Computed values

According to transition-state theory on HSE06-D3(BJ)//r2SCAN+rVV10, the reaction SiH2(g) + Cl* → SiH2Cl* (insertion in a surface bond) at a surface Si atom on Cl-terminated Si(110) (1.25 nm² supercell) (remark: not checked against measurements; includes the strain of a crowded layer) has a log10 k (s⁻¹) for barrier crossing from the adsorbed state, 400 °C of 8.4, a log10 k (s⁻¹) for barrier crossing from the adsorbed state, 600 °C of 9.1, a log10 k (s⁻¹) for barrier crossing from the adsorbed state, 800 °C of 9.5 and a log10 k (s⁻¹) for barrier crossing from the adsorbed state, 1000 °C of 9.8.

At the transition-state theory on rev-vdW-DF2//r2SCAN+rVV10 level, the reaction Ge2H6(g) → GeH3* + GeH3* (dissociative adsorption) at the two atoms of one dimer (bare Ge and bare Ge) on otherwise H-passivated Si(001)-2×1 surface (2.36 nm² supercell) (remark: r2SCAN+rVV10 missed its lab check on barriers) shows a log10 k (s⁻¹) for barrier crossing from the adsorbed state, 800 °C of 9.3 and a log10 k (s⁻¹) for barrier crossing from the adsorbed state, 1000 °C of 9.7.

At the transition-state theory on HSE06-D3(BJ)//r2SCAN+rVV10 level, the reaction O-SiMe2(NMe2)* + O3 → O-SiMe(NMe2)(CH2-OOOH)* (oxidant's insertion; following O-H* + SiMe2(NMe2)2 → O-SiMe2(NMe2)* + HNMe2; the grafted Si is bonded to one O of the surface) on α-cristobalite SiO2(101) with 4.9 single silanols per nm² (1.63 nm² cell) (remark: not checked against measurements; an electron probably moves on adsorption; one determinant describes ozone poorly; the surface has already gained unpaired spins) shows a log10 k (s⁻¹) for barrier crossing from the adsorbed state, 100 °C of 4.5, a log10 k (s⁻¹) for barrier crossing from the adsorbed state, 200 °C of 6.4 and a log10 k (s⁻¹) for barrier crossing from the adsorbed state, 300 °C of 7.6.